Simulation summary

crystal  system  functional  calculated gap between the filled and empty levels at Γ (in a periodic sheet of 81 atoms) [eV]
single neon atom on a pristine suspended single-layer 1H-MoS$_2$ membrane  at the transition state for passing through  HSE06-D3(BJ) on r²SCAN+rVV10 geometries  1.35